Computed values

compound, theory, remark, result
hexagonal NbSi2(10-10)/cubic InSb(110) interface, r2SCAN+rVV10, this method failed a lab check: work of separation, work of separation (WoS) 1.60 J/m²
R-3m Bi4Se3(0001) on Fd-3m La2Hf2O7(110), r2SCAN+rVV10, this method failed a lab check: work of separation, work of separation (WoS) 0.29 J/m²
Nb(110) on MgF2(100) (rutile structure), r2SCAN+rVV10, this method failed a lab check: a work of adhesion's change between two substrates, interfacial cleavage energy 0.67 J/m²; work of adhesion (limited to the metal's work of cohesion) 0.67 J/m²; contact angle θ 137 deg
P63/mmc ScAl3C3(10-10) on R3m MoS2(0001), r2SCAN+rVV10, -, work of separation (WoS) 0.50 J/m²; shortest film–substrate distance 2.47 angstrom; potential step due to the interface dipole -0.67 eV
fluorite-type NiSi2(111)/monoclinic LuTaO4(010) interface, r2SCAN+rVV10, this method failed a lab check: work of separation, work of separation (WoS) 0.60 J/m²
rhombohedral Pd20Te7(10-11)/cubic YPt3(111) interface, r2SCAN+rVV10, -, work of separation (WoS) 2.74 J/m²; shortest film–substrate distance 2.61 angstrom; CPD 0.49 eV
hexagonal Al5C3N(0001)/cubic PbTiO3(100) interface, r2SCAN+rVV10, -, work of separation (WoS) 1.62 J/m²; shortest film–substrate distance 1.90 angstrom; potential step due to the interface dipole 0.00 eV
fcc Au(100)/NaCl-type ThSe(100) interface, r2SCAN+rVV10, -, work of separation (WoS) 2.39 J/m²; shortest film–substrate distance 3.02 angstrom; CPD 2.57 eV